r2SCAN gives YPtIn2 in Cmcm, No. 63 a heat of formation of -0.89 eV/atom. As measured, LaCu5 (P6/mmm) has a formation enthalpy of -75.7 kJ/mol (298 K). r2SCAN gives CaCu5-type LaCu5 in P6/mmm, No. 191 a heat of formation of -0.14 eV/atom. r2SCAN+rVV10 predicts that enargite-type copper selenophosphate has a heat of formation of -0.20 eV/atom. r2SCAN gives Ru2TiSi in Fm-3m a heat of formation of -0.97 eV/atom. r2SCAN+rVV10 gives Cs2NiO2 in I4/mmm a heat of formation of -1.34 eV/atom. r2SCAN+rVV10 gives Cd5SbTe4 in I-4m2, No. 119 a heat of formation of -0.36 eV/atom. r2SCAN gives NaB6 in Pm-3m, No. 221 a heat of formation of -0.06 eV/atom. r2SCAN gives Th2ZnSi3 in Imm2, No. 44 a heat of formation of -0.65 eV/atom. r2SCAN predicts that CuZn2GaS4 in I-42m, No. 121 has a heat of formation of -0.85 eV/atom. r2SCAN gives Ca2Tl5Bi in I4/mmm, No. 139 a heat of formation of -0.34 eV/atom. r2SCAN gives Na2BaBiH in P4/mmm, No. 123 a heat of formation of -0.63 eV/atom. r2SCAN+D4 predicts that Hg2BrF3 in P3m1, No. 156 has a heat of formation of -1.28 eV/atom. r2SCAN gives BiTaO4 (bismuth orthotantalate) in C2/c, No. 15 a heat of formation of -2.42 eV/atom. r2SCAN predicts that RbGaSi2O6 in C222_1, No. 20 has a heat of formation of -2.70 eV/atom. As measured, AlF3 (R-3c) has a formation enthalpy of -1510.4 kJ/mol, or -3.9136 eV/atom (single crystal, 298.15 K, fluorine combustion calorimetry). r2SCAN+rVV10 predicts that α-aluminum trifluoride has a heat of formation of -3.92 eV/atom. rev-vdW-DF2 gives Pb2GaI5 in P3m1, No. 156 a heat of formation of -0.55 eV/atom.